When one Cl atom on free-standing monolayer 1H-MoS2 with one S vacancy in the upper face is calculated with HSE06-D3(BJ) on r²SCAN+rVV10 geometries (remark: r2SCAN+rVV10 missed the one such barrier measured; bonds of the sheet break open; new bonds form within the sheet; the guest pulls one of the sheet's atoms from its place; partly strain, at r2SCAN+rVV10's lattice constant), the energy relative to the free atom (at the transition state for passing through) is 2.87 eV, the energy relative to ½ Cl2 (at the transition state for passing through) is 4.19 eV and the energy relative to an adatom on the pristine sheet (at the transition state for passing through) is 3.67 eV.

When Ca adatom on a free-standing 1H-WSe2 monolayer with two neighbouring V_Se2 column vacancies, top and bottom Se missing in each is calculated with r²SCAN+rVV10 (remark: this method missed its lab check; an electronic state is unsure; the highest hop lies on one face, not in the crossing), the energy relative to the free atom (at the transition state for passing through) is -2.05 eV, the energy relative to bulk Ca (at the transition state for passing through) is 0.18 eV and the energy relative to an adatom on the pristine sheet (at the transition state for passing through) is -1.08 eV.

We ran HSE06+rVV10 on r²SCAN+rVV10 geometries on single Cd atom on unsupported graphene with a six-carbon hole (one ring) functionalized with F, one per rim atom on all 6 rim atoms (remark: the same calculation in r2SCAN+rVV10 missed its lab check) and found that its energy relative to the free atom (at the transition state for passing through) is 2.96 eV and its energy relative to an adatom on the pristine sheet (at the transition state for passing through) is 3.14 eV.